Computed values

According to SevenNet-l3i5+D3(BJ) (machine-learned potential), ordered In₀.₅Ga₀.₂₅Al₀.₂₅Sb (space group Cm) has a shear modulus (Hill average) of 14.55 GPa, a Young's modulus (Hill average) of 39.31 GPa, a highest zone-centre vibration of the computed cell of 290.4 cm⁻¹, an energy of mixing from Ga3AlSb4 and In3AlSb4 in the Cm structure of -0.173 meV/atom, a Poisson's ratio (Hill average) of 0.351 and a Vickers hardness (empirical estimate) of 2.197 GPa.